Calculated properties

Formula; Case; Theory; Remark; Result
otherwise clean Ge(001)-2×1; "reaction CH2* → CH* + H* (decomposition of an adsorbed fragment; the group's H moves to a surface Ge atom that is two bonds from its site) bridging the two atoms of one dimer (Ge and Ge), 2.56 nm² cell"; transition-state theory on rev-vdW-DF2//r2SCAN+rVV10; "r2SCAN+rVV10 missed its lab check on barriers; other bonds change too; the surface rearranged as it relaxed"; "log10 of the rate constant of crossing the barrier in s⁻¹ (from the start of the path, 300 °C) -6.8; log10 of the rate constant of crossing the barrier in s⁻¹ (from the start of the path, 400 °C) -3.8; log10 of the rate constant of crossing the barrier in s⁻¹ (from the start of the path, 500 °C) -1.6"
β-Si3N4(0001) with 6.0 NH2 and 6.0 NH per nm²; "reaction B-N-H* + SiH2Cl2 → B-N-SiH2Cl* + HCl (next cycle's ligand exchange; following N-H* + BCl3 → N-BCl2* + HCl and then N-BCl2* + NH3 → N-BCl(NH2)* + HCl and then N-BCl(NH2)* + NH3 → N-B(NH2)2* + HCl; the grafted B is bonded to one NH of the surface), 1.50 nm² cell"; transition-state theory on rev-vdW-DF2//r2SCAN+rVV10; "r2SCAN+rVV10 missed its lab check on barriers; the products lie above the transition state"; "log10 of the rate constant of crossing the barrier in s⁻¹ (from the adsorbed state, 300 °C) 8.6; log10 of the rate constant of crossing the barrier in s⁻¹ (from the adsorbed state, 400 °C) 9.2"